Computed values

[rev-vdW-DF2] scission of surface-bound CCHCO into surface-bound CHC and CO on Ru(0001): dTS(C–C) of the breaking bond = 2.02 Å, modulus of the imaginary harmonic frequency of the transition structure on a rigid slab = 455 1/cm, net QTAIM charge on the adsorbate in the transition state = -1.05 e, ZPE(TS) − ZPE(reactant state) = -0.10 eV
[rev-vdW-DF2] cyclo[C(CHC)CCCHCH]* → CCHCHC(C)CHC* on Rh(211): dTS(C–C) of the breaking bond = 1.86 Å, modulus of the imaginary harmonic frequency of the transition structure on a rigid slab = 137 1/cm, net QTAIM charge on the adsorbate in the transition state = -0.97 e, ZPE(TS) − ZPE(reactant state) = -0.09 eV